formula & space group & system & functional & remark & result \\
\hline
TiSi & P4/mmm & on the lattice of TiAl & HSE06 hybrid DFT & - & density of electronic states g(E) within roughly 0.2 eV on either side of the Fermi level 0.405 states/eV per atom \\
cubic V-Mo-Cr compound V₂MoCr & No. 225 & -0.75% uniaxial strain along [110] & BLYP & - & density of electronic states g(E) within roughly 0.2 eV on either side of the Fermi level 0.852 states/eV per atom; average electron speed at the Fermi level 5.137 10⁵ m/s; E(ε) − E(0) 0.318 meV atom⁻¹; uniaxial stress (tension positive) -0.851 GPa \\
tetragonal Hf-Pt-Pd compound Hf₄PtPd & No. 123 & - & DFT-LDA & - & density of electronic states g(E) within roughly 0.2 eV on either side of the Fermi level 0.505 states/eV per atom \\
SrCu2Sn2 & C2/m & +1% uniaxial strain along [001] & r2SCAN meta-GGA & - & density of electronic states g(E) within roughly 0.2 eV on either side of the Fermi level 0.372 states/eV per atom; E(ε) − E(0) 0.595 meV atom⁻¹; uniaxial stress (tension positive) 1.001 GPa \\
rhombohedral Ba-Al-Cu compound BaAlCu₂ & No. 160 & - & r2SCAN+D3(BJ) & - & density of electronic states g(E) within roughly 0.2 eV on either side of the Fermi level 0.644 states/eV per atom; average electron speed at the Fermi level 4.780 10⁵ m/s \\
tetragonal La-Y-Sn compound LaYSn₂ & No. 123 & on the lattice of LaYAl2 & DFT-LDA & - & density of electronic states g(E) within roughly 0.2 eV on either side of the Fermi level 1.281 states/eV per atom; average electron speed at the Fermi level 3.102 10⁵ m/s \\
orthorhombic Ru-Cu-Al compound RuCu₂Al & No. 47 & - & LDA (VWN) & - & density of electronic states g(E) within roughly 0.2 eV on either side of the Fermi level 0.350 states/eV per atom; average electron speed at the Fermi level 5.044 10⁵ m/s \\
trigonal ordered PbGe₀.₅Si₀.₅ & No. 156 & - & GGA-PBEsol & - & density of electronic states g(E) within roughly 0.2 eV on either side of the Fermi level 0.383 states/eV per atom \\
tetragonal TaVSi₂As₂ & No. 99 & - & MS-PBEl & - & density of electronic states g(E) within roughly 0.2 eV on either side of the Fermi level 0.236 states/eV per atom \\
tetragonal lutetium ruthenium gallium boride (LuRu₂Ga₂B) & No. 123 & - & DFT-LDA & - & density of electronic states g(E) within roughly 0.2 eV on either side of the Fermi level 0.306 states/eV per atom \\
trigonal Sn₃Ge₄C & No. 156 & +2% uniaxial strain along [0001] & HSE06 hybrid DFT & doubtful & density of electronic states g(E) within roughly 0.2 eV on either side of the Fermi level 0.100 states/eV per atom \\
tetragonal La-Al compound LaAl₄ & No. 139 & on the lattice of SrAl4 & TPSS & - & density of electronic states g(E) within roughly 0.2 eV on either side of the Fermi level 0.532 states/eV per atom \\
In2B3P4As & R3m & - & r2SCAN meta-GGA & - & density of electronic states g(E) within roughly 0.2 eV on either side of the Fermi level 0.178 states/eV per atom \\
cubic barium iridium platinum oxide (Ba₂IrPtO₆) & No. 225 & - & SCAN & not the ground state & density of electronic states g(E) within roughly 0.2 eV on either side of the Fermi level 1.204 states/eV per atom \\
rhombohedral Fe-Al compound Fe₅Al₂ & No. 166 & - & PBEsol+SOC & - & density of electronic states g(E) within roughly 0.2 eV on either side of the Fermi level 0.686 states/eV per atom; maximum local spin moment 2.312 μ_B; maximum absolute local orbital moment 0.059 μ_B \\
RuAl & P213 & on the lattice of PtAl & HSE06 hybrid DFT & - & density of electronic states g(E) within roughly 0.2 eV on either side of the Fermi level 0.544 states/eV per atom \\
VAu & Pmma & on the lattice of VPt & GGA-PBEsol & - & density of electronic states g(E) within roughly 0.2 eV on either side of the Fermi level 1.005 states/eV per atom; average electron speed at the Fermi level 2.758 10⁵ m/s \\
tetragonal Zr-Ta-Rh compound Zr₂TaRh & No. 123 & on the lattice of Ti2TaRh & MS1 & - & density of electronic states g(E) within roughly 0.2 eV on either side of the Fermi level 0.751 states/eV per atom; average electron speed at the Fermi level 4.719 10⁵ m/s \\
YZrInGa & P4mm & on the lattice of ScZrInGa & r2SCAN meta-GGA & - & density of electronic states g(E) within roughly 0.2 eV on either side of the Fermi level 0.777 states/eV per atom; orientationally averaged unscreened plasma frequency 4.399 eV; intraband plasma energy for polarisation parallel to the basal plane 4.864 eV; bare c-axis plasma frequency ω_p,c 3.274 eV; product of resistivity and electron mean free path, averaged over directions 12.52 10⁻¹⁶ Ω m²; ρλ figure of merit for basal-plane transport 10.15 10⁻¹⁶ Ω m² \\
orthorhombic hafnium tantalum niobium carbide (Hf₂TaNbC₄) & No. 65 & - & HSE06 hybrid DFT & - & density of electronic states g(E) within roughly 0.2 eV on either side of the Fermi level 0.251 states/eV per atom \\
Mo2IrRh & P4/mmm & +1.6% biaxial strain in the (001) plane & GGA-PBEsol & - & density of electronic states g(E) within roughly 0.2 eV on either side of the Fermi level 0.522 states/eV per atom; average electron speed at the Fermi level 6.838 10⁵ m/s; E(ε) − E(0) 11.91 meV atom⁻¹; mean biaxial stress (tension positive) 8.413 GPa \\
orthorhombic tantalum silicide (TaSi) & No. 62 & -0.5% uniaxial strain along [001] & HSE06 hybrid DFT & - & density of electronic states g(E) within roughly 0.2 eV on either side of the Fermi level 0.406 states/eV per atom; E(ε) − E(0) 0.446 meV atom⁻¹; uniaxial stress (tension positive) -1.849 GPa \\
LuNi4Ge & F-43m & on the lattice of LuNi4Sn & LDA (VWN) & - & density of electronic states g(E) within roughly 0.2 eV on either side of the Fermi level 0.903 states/eV per atom \\
tetragonal Ca-Au-Al compound Ca₂AuAl₇ & No. 99 & - & DFT-LDA & - & density of electronic states g(E) within roughly 0.2 eV on either side of the Fermi level 0.229 states/eV per atom \\